DFT results

Task: estimate the r²SCAN on r²SCAN+rVV10 geometries result for a surface Rh atom (bonded to 9 Rh, and to C of the adsorbate; 0.1 Å above the adsorbate-free surface's top heavy atom) beside reacted GaEt3 (split into C2H5Ga (on Rh) and 2 × C2H5 (on Rh)) on clean Rh(111) (coverage 1.01 × 10¹⁴ cm⁻²) (remark: other products may be lower).
Answer: ground-state Bader charge of Rh 0.06 e and atoms-in-molecules (AIM) charge on Rh with the core vacancy present and its charge counted -0.07 e

Q: What does r²SCAN+rVV10 give for individual Rh atom on a free-standing 1H-MoTe₂ membrane with a single-atom Mo vacancy (at its final position after adsorption)?
A: The Bader effective charge of Rh, positive for electron loss is -0.23 e, the Hirshfeld magnetic moment of Rh is 0.00 μB, the net magnetic moment (spin) is 1 μB and the shortest Rh-Te distance is 2.45 Å.